When positive charge carriers (holes) in yttrium carbide (Y4C3) (I-43d, No. 220) is calculated with HSE06+SOC, the thermopower at 600 K for a doping level of 1e+18 cm⁻³ is 530 μV K⁻¹, the thermopower at 600 K for a doping level of 1e+19 cm⁻³ is 334 μV K⁻¹, the thermopower at 600 K for a doping level of 1e+20 cm⁻³ is 155 μV K⁻¹ and the thermopower at 600 K for a doping level of 1e+21 cm⁻³ is 45 μV K⁻¹.
When positive charge carriers (holes) in calcium lanthanum tantalum nitride (Ca2LaTaN4) (Pmn21, No. 31) is calculated with HSE06+SOC, the thermopower at 600 K for a doping level of 1e+18 cm⁻³ is 726 μV K⁻¹, the thermopower at 600 K for a doping level of 1e+19 cm⁻³ is 527 μV K⁻¹, the thermopower at 600 K for a doping level of 1e+20 cm⁻³ is 331 μV K⁻¹ and the thermopower at 600 K for a doping level of 1e+21 cm⁻³ is 152 μV K⁻¹.
We ran HSE06+SOC on n-type carriers in lithium niobium oxide (Li7NbO6) (R3, No. 146) and found that its thermopower at 600 K for a doping level of 1e+18 cm⁻³ is -836 μV K⁻¹, its thermopower at 600 K for a doping level of 1e+19 cm⁻³ is -638 μV K⁻¹, its thermopower at 600 K for a doping level of 1e+20 cm⁻³ is -439 μV K⁻¹ and its thermopower at 600 K for a doping level of 1e+21 cm⁻³ is -242 μV K⁻¹.
We ran r2SCAN+SOC on n-type carriers in Ga2GeTe (I-42d, No. 122) (remark: The undoped crystal's own electrons and holes change the coefficient by 10 μV/K or more up to 10¹⁸ per cm³ at 900 K, and the second set's often at heavier doping and lower temperature too. Those values hang on the gap, and on giving electrons and holes the same relaxation time. r2SCAN usually makes a gap too narrow. HSE06 gives these bands a gap of 1.00 eV) and found that its thermopower at 600 K for a doping level of 1e+18 cm⁻³ is -404 μV K⁻¹, its thermopower at 600 K for a doping level of 1e+19 cm⁻³ is -271 μV K⁻¹ and its thermopower at 600 K for a doping level of 1e+20 cm⁻³ is -154 μV K⁻¹.
When positive charge carriers (holes) in Si3As4 (P-43m, No. 215) is calculated with HSE06+SOC, the thermopower at 600 K for a doping level of 1e+18 cm⁻³ is 704 μV K⁻¹, the thermopower at 600 K for a doping level of 1e+19 cm⁻³ is 507 μV K⁻¹, the thermopower at 600 K for a doping level of 1e+20 cm⁻³ is 310 μV K⁻¹ and the thermopower at 600 K for a doping level of 1e+21 cm⁻³ is 130 μV K⁻¹.
When electrons in TlTbTe2 (R-3m) is calculated with r2SCAN+SOC (remark: The undoped crystal's own electrons and holes change the coefficient by 10 μV/K or more up to 10¹⁸ per cm³ at 600 K and up to 10¹⁹ at 900 K, and the second set's often at heavier doping and lower temperature too. Those values hang on the gap, and on giving electrons and holes the same relaxation time. r2SCAN usually makes a gap too narrow. In the DFT code and without spin-orbit coupling, HSE06 gives these bands a gap of 0.94 eV), the thermopower at 600 K for a doping level of 1e+18 cm⁻³ is -654 μV K⁻¹, the thermopower at 600 K for a doping level of 1e+19 cm⁻³ is -490 μV K⁻¹, the thermopower at 600 K for a doping level of 1e+20 cm⁻³ is -293 μV K⁻¹ and the thermopower at 600 K for a doping level of 1e+21 cm⁻³ is -105 μV K⁻¹.
When electrons in HoSe2 (P4/nmm) is calculated with r2SCAN+SOC (remark: The undoped crystal's own electrons and holes change the coefficient by 10 μV/K or more up to 10²¹ per cm³ at 300 K, up to 10²¹ at 600 K and up to 10²¹ at 900 K, and the second set's often at heavier doping and lower temperature too. Those values, of which some even have their sign reversed, hang on the overlap, and on giving electrons and holes the same relaxation time. r2SCAN can close a real gap), the thermopower at 600 K for a doping level of 1e+18 cm⁻³ is 1 μV K⁻¹, the thermopower at 600 K for a doping level of 1e+19 cm⁻³ is 1 μV K⁻¹, the thermopower at 600 K for a doping level of 1e+20 cm⁻³ is 1 μV K⁻¹ and the thermopower at 600 K for a doping level of 1e+21 cm⁻³ is 2 μV K⁻¹.
We ran HSE06+SOC on positive charge carriers (holes) in Ca2BN2Cl (Pnma, No. 62) and found that its thermopower at 600 K for a doping level of 1e+18 cm⁻³ is 782 μV K⁻¹, its thermopower at 600 K for a doping level of 1e+19 cm⁻³ is 584 μV K⁻¹, its thermopower at 600 K for a doping level of 1e+20 cm⁻³ is 386 μV K⁻¹ and its thermopower at 600 K for a doping level of 1e+21 cm⁻³ is 190 μV K⁻¹.